Computed values

Task: estimate the HSE06 result for ZrNiIrAl (#216).
Answer: size of the largest magnetic moment inside any nickel atomic sphere 1.06 Bohr magnetons

Task: estimate the r2SCAN result for LiThF5 (#88).
Answer: ΔHf -4.10 eV per atom